Calculated properties

Within GGA-PBEsol, LuAu₂Sn [Fm3̄m] is found to have a density of 14.15 g/cm³, a mean nearest-neighbour (NN) spacing of 2.970 angstrom, a length of lattice vector a of 6.860 angstrom and an average Lu-site bond length (8 nearest neighbors) of 2.970 angstrom.
Pb2HfTiO6 [P4/mmm] (P4/mmm order with 67% unlike pairs) was studied in HSE, where its density equals 9.358 g/cm³ and its mean nearest-neighbour (NN) spacing equals 2.148 angstrom.